Simulation summary

When Ni9Ge (P-1) is calculated with DFT (r2SCAN), the maximum on-site magnetic moment is 0.67 μ_B, the magnetisation μ0M is 0.55 T, the spin polarization ratio at the Fermi energy (absolute value) is 67 % and the energy advantage of parallel spin alignment over the best alternative arrangement is 30 meV per magnetic atom.
When MgF2 (Cmcm) is calculated with DFT (r2SCAN), the magnetic moment per atom is 0.00 Bohr magnetons per atom.
We ran r²SCAN+U+rVV10 on CuCoAsO5 (P2_1/c) and found that its calculated energy gap is 0.77 eV.
We ran r²SCAN+U on NiInO3 (R3) and found that its theoretical density is 6.79 g/cm^3 and its signed distance to the hull of all other phases (positive above) is 122 meV/atom.